Computed values

| Formula | Space group | Theory | Result |
|---|---|---|---|
| AlCr₆Si | Pm3̄ | r²SCAN | mean atoms-in-molecules (AIM) charge on Cr 0.04 e; mean atoms-in-molecules (AIM) charge on Al 0.75 e; mean atoms-in-molecules (AIM) charge on Si -1.00 e |
| C₂H₁₄N₂O₆P₂ | P2₁/c | r2SCAN+rVV10 | mean atoms-in-molecules (AIM) charge on C 0.31 e; mean atoms-in-molecules (AIM) charge on H 0.25 e; mean atoms-in-molecules (AIM) charge on P 3.66 e; mean atoms-in-molecules (AIM) charge on O -1.52 e; mean atoms-in-molecules (AIM) charge on N -1.19 e |